Computed values

With r2SCAN+U+rVV10, we obtain for trigonal In₂MoO₆ (space group P321, #150) a net spin moment of 0.00 μB per atom.
Calculations on cubic KBaPrWO₆ (space group F4̄3m, #216) with DFT-r2SCAN (remark: 4f moments left out) yield a net spin moment of 0.00 μB per atom.
With DFT-r2SCAN, we obtain for tetragonal Rb₁₆SrHg₇F₃₂ (space group P4/mmm, #123) a net spin moment of 0.00 μB per atom.
Calculations on monoclinic Zn₁₆Se₁₅I (space group Cm, #8) with r2SCANh yield a net spin moment of 0.00 μB per atom.
Calculations on BiInS2 (space group Cmcm) with r2SCAN+rVV10 yield a net spin moment of 0.00 μB per atom.
Calculations on tetragonal Sm₈HfPd₇Sb₁₆ (space group I4̄m2, #119) with DFT-r2SCAN (remark: 4f moments left out) yield a net spin moment of 0.00 μB per atom.
Calculations on trigonal Zn₃₅FeO₃₆ (space group P3m1, #156) with DFT-r2SCAN yield a net spin moment of 0.06 μB per atom.
With DFT-r2SCAN, we obtain for hexagonal Y₂Co₇B₃ (space group P6/mmm, #191) a net spin moment of 0.47 μB per atom. Experiment gives it a saturation moment per atom of 0.11 μB.
Calculations on monoclinic Mn₄Pt₁₀ZnGe (space group P2/m, #10) with DFT-r2SCAN yield a net spin moment of 0.00 μB per atom.
With DFT-r2SCAN, we obtain for Mg3Rh5B2 (space group P4/mbm) a net spin moment of 0.00 μB per atom.
Calculations on rhombohedral CaNbF₆ (space group R3̄m, #166) with DFT-r2SCAN (remark: the magnetic order is undecided) yield a net spin moment of 0.12 μB per atom.
With r2SCAN+rVV10, we obtain for rhombohedral NaCSO₃F₃ (space group R3̄, #148) a net spin moment of 0.00 μB per atom.
Calculations on tetragonal Sc₅SiS₄ (space group I4/m, #87) with DFT-r2SCAN yield a net spin moment of 0.00 μB per atom.
With DFT-r2SCAN, we obtain for cubic ZrCo₄Al (space group F4̄3m, #216) a net spin moment of 0.90 μB per atom.
With r2SCANh, we obtain for tetragonal ZnGa₂GeN₄ (space group I4̄2m, #121) a net spin moment of 0.00 μB per atom.
Calculations on orthorhombic Ta₂O₅ (space group Pmmn, #59) with DFT-r2SCAN yield a net spin moment of 0.00 μB per atom.
With r2SCAN+U, we obtain for tetragonal LiCuF₄ (space group I4/mcm, #140) a net spin moment of 0.00 μB per atom.
With r2SCAN+rVV10, we obtain for orthorhombic BaPd₂Ga (space group Pnma, #62) a net spin moment of 0.00 μB per atom.
With DFT-PBEsol, we obtain for tetragonal RuO₂ (space group P4₂/mnm, #136) a net spin moment of 0.00 μB per atom.
Calculations on triclinic Y₁₅VSe₁₆S₁₆ (space group P1, #1) with DFT-r2SCAN (remark: the magnetic order is undecided) yield a net spin moment of 0.04 μB per atom.
Calculations on Ba2Pd5As3 (space group Ibam) with DFT-r2SCAN yield a net spin moment of 0.00 μB per atom.
Calculations on AlHf4N3 (space group P63/mmc) with r2SCAN+rVV10 yield a net spin moment of 0.00 μB per atom.
Calculations on HoSeBr (space group Pmmn) with HSE06+D3 (remark: 4f moments left out) yield a net spin moment of 0.00 μB per atom.
Calculations on SrCd3O4 (space group C2/m) with DFT-HSE06 yield a net spin moment of 0.00 μB per atom.
Calculations on monoclinic La₅Au₂ (space group C2/c, #15) with DFT-r2SCAN yield a net spin moment of 0.00 μB per atom.
Calculations on orthorhombic ScTe₃ (space group Cmcm, #63) with r2SCAN+D4 yield a net spin moment of 0.00 μB per atom.
Calculations on trigonal In₂SnSe (space group P3̄m1, #164) with r2SCAN+rVV10 yield a net spin moment of 0.00 μB per atom.
With r2SCAN+rVV10, we obtain for orthorhombic CsPrZnSe₃ (space group Cmcm, #63) (remark: 4f moments left out) a net spin moment of 0.00 μB per atom.
With DFT-r2SCAN, we obtain for orthorhombic RhPt₂ (space group Immm, #71) a net spin moment of 0.68 μB per atom.
Calculations on tetragonal Ga₃(NO₂)₄(NO₃)₁₆As (space group I4̄, #82) with HSE06+D3 yield a net spin moment of 0.00 μB per atom.
With DFT-PBEsol, we obtain for hexagonal Zr₃₆TaGe₁₇N₁₈ (space group P6̄m2, #187) a net spin moment of 0.00 μB per atom.
Calculations on monoclinic Ca₂Rh₂As (space group C2/c, #15) with DFT-r2SCAN yield a net spin moment of 0.00 μB per atom.